DFT results

Crystal & Space group & System & Theory & Remark & Result \\
\hline
Rb2PdS2 & Cmc21 & - & vdW-DF3-opt1 & doubtful & hole mass (harmonic mean over directions) 1.717 m_e \\
Zr2Ta2Ge3 & C2/m & - & PET-OMAD-S (machine-learned potential) & - & bulk modulus 143 GPa \\
BaCuZn2 & R3m & - & LDA & - & calculated band gap 0.00 eV \\
WMoS3Se & - & sheet, -1% uniaxial strain in its plane, at right angles to a shortest lattice vector & HSE06 & - & mean electron effective mass 0.38 m_e \\